formula, space group, case, theory, remark, result
interstitial Y in a-SiN:H with 20 at.% H, -, E_F = E_g/2 above the VBM, DD-PBE0 on r²SCAN geometries, not checked against measurements; the glass is a bond-switching model, most stable charge state 1 e
Ti7Cl16, "Pnnm, No. 58", -, r²SCAN+rVV10//rev-vdW-DF2, open d shells are described poorly without a U; a lower electronic state may exist; on a k-mesh that can miss the band edges, calculated band gap 0.21 eV
aqueous species Fe(C2O4)(H2O)4⁺, -, "octahedral, sextet, ligand bound by 2 carboxyl O; ligand, in any protonation state: oxalate", B3LYP-D4/C-PCM with 12 explicit outer waters, -, mean bond length from Fe to the ligand's carboxyl O 2.001 Å; mean bond length from Fe to water 2.062 Å; number of hydrogen bonds donated to the outer waters 8; number of hydrogen bonds accepted from the outer waters 4
free pair of neutral yttrium and molybdenum atoms, -, "lowest-energy electronic solution found, vs. two non-interacting atoms", scalar-relativistic r²SCAN, not checked against measurements, interaction energy (1.3 Å apart) 46.08 eV; interaction energy (1.4 Å apart) 27.81 eV; interaction energy (1.5 Å apart) 16.17 eV; interaction energy (1.6 Å apart) 8.889 eV; interaction energy (1.8 Å apart) 1.833 eV; interaction energy (2 Å apart) -0.755 eV
"F-adsorbed fcc Cu(111), 1 F atom per simulation cell", -, in-plane cell area 89 Å², r²SCAN + Boltzmann transport, this method missed its lab check, "diffuseness 1 - p of electron scattering (share of drift momentum lost, 0 if specular) 0.312; added resistivity times thickness per surface of a thick film 3.64 μΩ cm nm; diffuse-scattering cross-section per defect 10.0 Å²; rise in resistivity times thickness over the clean surface's, scaled to one defect per nm² 1.17 μΩ cm nm"
amorphous InZnO_x (In/Zn = 1/1), -, "In atom (bonded to 5 O; 3.93 Å from the defect) at interstitial H (charge +1; as a hydroxyl; nearest metals Zn at 2.4 Å, Zn at 2.6 Å, In at 2.6 Å, In at 2.8 Å and In at 3.0 Å)", LAK on r²SCAN geometries, "such values missed their lab check, which had only other elements; a learned potential made the glass", quadrupole coupling C_Q of ¹¹⁵In -412 MHz
Ge, -, "As-P pair (As_Ge–P_Ge), charge-state-specific ground-state geometry", DD-r²SCAN, the pair may not be bound, "lowest principal value of the elastic dipole (positive if it expands the crystal) (charge +1, Fermi level at the valence band top) -2.2 eV; middle principal value of the elastic dipole (positive if it expands the crystal) (charge +1, Fermi level at the valence band top) -2.2 eV; highest principal value of the elastic dipole (positive if it expands the crystal) (charge +1, Fermi level at the valence band top) 7.4 eV"
baddeleyite (ZrO2), -, "Si-H pair (Si_Zr–H_i), charge-state-specific ground-state geometry", DD-r²SCAN, not checked against measurements, "relaxation volume (charge -1, Fermi level at the valence band top) 10.7 Å³; relaxation volume (charge -1, Fermi level at the conduction band bottom) 10.4 Å³; slope of the formation energy with tensile biaxial strain in the (001) plane (charge -1, Fermi level at the valence band top) -93 meV/%; slope of the formation energy with tensile strain under uniaxial stress along [100] (charge -1, Fermi level at the valence band top) -114 meV/%"
overlayer of SiCl on Si-terminated TiSi(210) (b < c < a setting), -, in-plane cell area 0.97 nm², optB88-vdW//rev-vdW-DF2, not checked against measurements, "mean formation energy per adsorbate (1.0 per nm², against SiH4(g), HCl(g) and H2(g)) -1.17 eV; mean formation energy per adsorbate (12.3 per nm², against SiH4(g), HCl(g) and H2(g)) -0.57 eV"
wurtzite GaN, P63mc, "B on Ga's site next to B on Ga's site, charge +1, spin 1/2, about C1 symmetry, nucleus: Ga with 4 N at 1.91 to 2.01 Å, 2.01 Å from the atom with the most spin", HSE, the isotropic part lacks core polarization, principal ⁶⁹Ga hyperfine value (smallest in size) -83.2 MHz; principal ⁶⁹Ga hyperfine value (middle in size) -89.0 MHz; principal ⁶⁹Ga hyperfine value (largest in size) -94.9 MHz
the gas-phase dissociative electron attachment e⁻ + Si(NEtMe)(OMe)3 → Si(OMe)3 + NEtMe⁻, -, -, PBE0-D3(BJ)//ωB97X-D3(BJ), not checked against measurements, thermochemical threshold energy at 0 K 3.64 eV
one Ag atom on a substrate-free 1T-SnS2 single layer with an isolated S vacancy in the upper atomic plane of S, -, adsorbed state for incidence from below, r²SCAN+rVV10, this method missed its lab check, height above the sheet's mid-plane -2.48 Å
β-Si3N4(0001) with NH2 and NH coverages of 6.0 and 6.0 nm⁻², -, "band of the symmetric N-H stretch of weakly hydrogen-bonded NH2 bonded to Si (one mode per cell) at the reacting site after the step N-H* + HfCp(NMe2)3 → N-Hf(C5H5)(NMe2)2* + HNMe2, in-plane cell area of 1.5 nm²", r²SCAN+rVV10, such values missed their lab check in r2SCAN+rVV10; the product may have lower forms; rough for a hydrogen-bonded group, anharmonic wavenumber (Morse estimate) 3331 cm-1
Ir_6/α-MoO3(010) (clean surface), -, "putative global minimum, unreacted with the surface", HSE06+D3(BJ)//r²SCAN+rVV10, the same calculation in r2SCAN+rVV10 missed its lab check; rests on an intact structure that is metastable against reacting with the surface; the program warned about an electronic state; the flat form isn't level, energy to split into adsorbed clusters of 4 and 2 atoms 1.86 eV
gas-phase reaction WOBr4 → WOBr3 + Br, -, -, a collision-limit estimate on ωB97M(2)//PBE0-D3(BJ) with Lindemann falloff, not checked against measurements, "log10 of an upper bound on the rate constant in s⁻¹ (300 °C, in 100 Pa of N2) -2.6"
amorphous InGaZnO4 quenched at 270 K/ps, -, "O atom (neighbours Ga at 1.80 Å (which has 4 O), Zn at 1.94 Å (4 O), In at 2.12 Å (5 O)), pristine, quenched model 2", r²SCAN ΔSCF, not checked against measurements; a learned potential made the glass, core-level O 1s binding-energy shift (relative to its element's mean in the defect-free film) 0.14 eV